[HSE06] alpha-quartz silica, complex of a missing O atom and a missing O atom, charge +1, spin 1/2, about C1 symmetry, nucleus: Si with 3 O at 1.62 to 1.64 Å and 1 Si at 2.41 Å, 2.41 Å from the atom with the most spin (remark: this charge is never the stable one; the isotropic part lacks core polarization): ²⁹Si isotropic hf coupling (A_xx + A_yy + A_zz)/3 = -286 MHz, b(²⁹Si) (A∥ = a + 2b) = -13.7 MHz
[r2SCAN] amorphous In-Zn-O with In:Zn = 1:2, In atom (bonded to 5 O; 3.98 Å from the defect) at an O vacancy holding one H (charge -1; as H on metal; the missing O was bonded to 1 In and 3 Zn; nearest metals In at 1.9 Å, Zn at 1.9 Å, Zn at 2.3 Å, Zn at 2.4 Å and Zn at 3.6 Å) (remark: such values missed their lab check, which had only other elements; a learned potential made the glass; it may ionize in a larger cell; metals trap two of the electrons, and in HSE06 such forms are almost never as stable as charge +1): indium-115 quadrupolar coupling C_Q = -181 MHz, quadrupolar asymmetry = 0.85